DFT results

crystal & space group & theory & remark & heat of formation [eV/atom] & measured \\
\hline
BaMn$_2$SbAs & I4mm & PET-OMat-S (machine-learned potential) & not the ground state & -0.41 & - \\
MgNi$_3$S$_4$ & P$\bar{4}$3m & BEEF-vdW & - & -0.36 & - \\
W$_5$MoN$_6$ & P3m1 & rMS-RPBEl & - & 0.15 & - \\
RbLiGeF$_6$ & P312 & r2SCAN meta-GGA & - & -2.97 & - \\
Ti$_6$Al$_3$C$_2$N & Cm & BLYP & doubtful: it includes the strain energy of another functional's geometry & -0.93 & - \\
ZrAs & P6$_3$mc & SevenNet-0 (machine-learned potential) & doubtful: it relaxed to a cell whose proportions differ from the given one's by over 8% & -0.42 & - \\
Rb$_2$MnPbS$_4$ & I$\bar{4}$2m & AM05 & not the ground state; doubtful: it includes the strain energy of another functional's geometry & -0.57 & - \\
ScAlO$_2$Cl$_2$ & Pmm2 & RPA@r²SCAN & - & -2.91 & - \\
Mg$_3$Zr & P$\bar{6}$m2 & DFT (PBEsol) & - & 0.02 & - \\
CaAuCu$_4$ & F$\bar{4}$3m & WC & - & -0.22 & - \\
FeB-type HfSi & Pnma & DFT (PBEsol) & - & -0.90 & formation enthalpy = -142 kJ/mol (298 K) \\
Ti$_2$NiAl$_3$ & R$\bar{3}$m & r²SCAN+rVV10 & - & -0.52 & - \\
Sr$_2$CuSi & R3m & MACE-MPA-0 (machine-learned potential) & - & -0.32 & - \\
Ti$_3$S$_5$Se & R3 & HSE06+D3(BJ) & - & -1.54 & - \\
Zr$_3$FeRh$_2$ & P4/mmm & PET-OMat-S (machine-learned potential) & - & -0.58 & - \\
CdHgZnS$_3$ & Pmm2 & DFT (PBEsol) & - & -0.55 & - \\
Ta$_2$TiC$_3$ & Immm & rev-vdW-DF2 & - & -0.83 & - \\
Be3ZnAt8 & C2 & r²SCAN+D3(BJ) & - & -0.65 & - \\
HfRuCoAl & F$\bar{4}$3m & r2SCAN meta-GGA & - & -0.69 & - \\
Co$_2$Al$_3$ & P$\bar{3}$m1 & optB88-vdW & - & -0.50 & - \\
cubic RuSe$_2$ & - & LAK & doubtful: it includes the strain energy of another functional's geometry & -0.46 & formation enthalpy = -175.3 kJ/mol (298 K) \\
Li2BiSbTe4 & P2/m & r²SCAN+D3(BJ) & - & -0.56 & - \\
Ag$_2$LuGaSe$_2$Te$_2$ & C2 & HSE06 hybrid DFT & - & -0.75 & - \\
HfTaGaC & P-3m1 & optB88-vdW & doubtful: it includes the strain energy of another functional's geometry & -0.72 & - \\
Mg$_4$Pt$_2$GaGe & P$\bar{6}$m2 & BLYP & doubtful: it includes the strain energy of another functional's geometry & -0.65 & - \\
YZrCu$_2$Ga$_2$ & P$\bar{6}$m2 & DFT (PBEsol) & - & -0.53 & - \\
Ti2Si & P4/nmm & PET-OMat-S (machine-learned potential) & - & -0.63 & - \\
Mg6IrPd2 & P-3m1 & LAK & - & -0.40 & - \\
Li2CdGeSe2Te2 & Fmm2 & r²SCAN+rVV10 & doubtful: it includes the strain energy of another functional's geometry & -0.72 & - \\
Ti$_3$In$_2$Al & P4/mmm & rev-vdW-DF2 & doubtful: it includes the strain energy of another functional's geometry & -0.24 & - \\
Pt2SiGe3 & Pm & vdW-DF3-opt2 & - & -0.36 & - \\
Mg$_2$SnGeSe$_6$ & R3 & r2SCAN meta-GGA & - & -0.68 & - \\